[DFT-r2SCAN] HfP2S6 in R3: powder SHG coefficient = 5.14 pm/V, largest second-harmonic generation d coefficient for all-parallel polarisations = 7.44 pm/V, Miller δ = 0.045 pm/V
[DFT-r2SCAN] K2PbP4O12 in I-4: powder SHG coefficient = 0.19 pm/V, largest second-harmonic generation d coefficient for all-parallel polarisations = 0.26 pm/V, Miller δ = 0.046 pm/V
[DFT-r2SCAN] GeNb(PO4)3 in R3c: powder SHG coefficient = 2.06 pm/V, largest second-harmonic generation d coefficient for all-parallel polarisations = 3.02 pm/V, Miller δ = 0.220 pm/V
[DFT-r2SCAN] Ag3PS4 in P-43n: powder SHG coefficient = 13.4 pm/V, largest second-harmonic generation d coefficient for all-parallel polarisations = 18.3 pm/V, refraction index = 2.587, Miller δ = 0.073 pm/V
[DFT-r2SCAN] Sr4Al6MoO16 in I-4m2: powder SHG coefficient = 0.58 pm/V, largest second-harmonic generation d coefficient for all-parallel polarisations = 0.80 pm/V, Miller δ = 0.131 pm/V
[DFT-r2SCAN] ZrW2O8 in Pmn21: powder SHG coefficient = 1.21 pm/V, largest second-harmonic generation d coefficient for all-parallel polarisations = 2.55 pm/V, Miller δ = 0.098 pm/V
[DFT-r2SCAN] C9H6N12S4Zn4 in R3m: powder SHG coefficient = 1.35 pm/V, largest second-harmonic generation d coefficient for all-parallel polarisations = 1.90 pm/V, Miller δ = 0.128 pm/V
[DFT-r2SCAN] LiH2PO4 in Pna21: powder SHG coefficient = 0.29 pm/V, largest second-harmonic generation d coefficient for all-parallel polarisations = 0.38 pm/V, Miller δ = 0.153 pm/V
[DFT-r2SCAN] La3InS6 in P21212: powder SHG coefficient = 1.36 pm/V, largest second-harmonic generation d coefficient for all-parallel polarisations = 1.86 pm/V, Miller δ = 0.006 pm/V
[DFT-r2SCAN] ZnBeGe2N4 in I-4: powder SHG coefficient = 3.93 pm/V, largest second-harmonic generation d coefficient for all-parallel polarisations = 5.37 pm/V, Miller δ = 0.050 pm/V
[DFT-r2SCAN] ZnGa2Te3S in P1: powder SHG coefficient = 64.3 pm/V, largest second-harmonic generation d coefficient for all-parallel polarisations = 102 pm/V, Miller δ = 0.165 pm/V
[DFT-r2SCAN] CdZn2Te3 in Cc: powder SHG coefficient = 49.6 pm/V, largest second-harmonic generation d coefficient for all-parallel polarisations = 68.2 pm/V, Miller δ = 0.161 pm/V
[DFT-r2SCAN] Ag2B2SeS3 in C2: powder SHG coefficient = 17.8 pm/V, largest second-harmonic generation d coefficient for all-parallel polarisations = 30.7 pm/V, Miller δ = 0.067 pm/V
[DFT-r2SCAN] RbSbB2O6 in Pmn21: powder SHG coefficient = 0.98 pm/V, largest second-harmonic generation d coefficient for all-parallel polarisations = 1.54 pm/V, Miller δ = 0.173 pm/V
[DFT-r2SCAN] Ca4Al6CrO16 in I-4: powder SHG coefficient = 0.80 pm/V, largest second-harmonic generation d coefficient for all-parallel polarisations = 1.09 pm/V, Miller δ = 0.175 pm/V
[DFT-r2SCAN] Ag2MgGeO4 in I-4: powder SHG coefficient = 23.8 pm/V, largest second-harmonic generation d coefficient for all-parallel polarisations = 32.5 pm/V, Miller δ = 0.779 pm/V
[DFT-r2SCAN] Sr2ZnSb2 in Cmc21: powder SHG coefficient = 46.5 pm/V, largest second-harmonic generation d coefficient for all-parallel polarisations = 107 pm/V, Miller δ = 0.059 pm/V
[DFT-r2SCAN] 21H-SiC in P3m1: powder SHG coefficient = 6.13 pm/V, largest second-harmonic generation d coefficient for all-parallel polarisations = 10.8 pm/V, Miller δ = 0.035 pm/V
[DFT-r2SCAN] BaBPO5 in P3221: powder SHG coefficient = 0.01 pm/V, largest second-harmonic generation d coefficient for all-parallel polarisations = 0.01 pm/V, Miller δ = 0.001 pm/V
[DFT-r2SCAN] Au3TaTe4 in P-43m: powder SHG coefficient = 17.6 pm/V, largest second-harmonic generation d coefficient for all-parallel polarisations = 24.0 pm/V, refraction index = 3.104, Miller δ = 0.027 pm/V
[DFT-r2SCAN] In3Ta3O6(BO3)2 in P-62m: powder SHG coefficient = 0.71 pm/V, largest second-harmonic generation d coefficient for all-parallel polarisations = 1.03 pm/V, Miller δ = 0.009 pm/V
[DFT-r2SCAN] Mg4Te3S in Pmm2: powder SHG coefficient = 5.83 pm/V, largest second-harmonic generation d coefficient for all-parallel polarisations = 8.34 pm/V, Miller δ = 0.108 pm/V
[DFT-r2SCAN] Ti2NiRuSb2 in I-42d: powder SHG coefficient = 12.2 pm/V, largest second-harmonic generation d coefficient for all-parallel polarisations = 16.7 pm/V, Miller δ = 0.002 pm/V
[DFT-r2SCAN] W2MoTe6 in P-6m2: powder SHG coefficient = 14.8 pm/V, largest second-harmonic generation d coefficient for all-parallel polarisations = 21.5 pm/V, Miller δ = 0.007 pm/V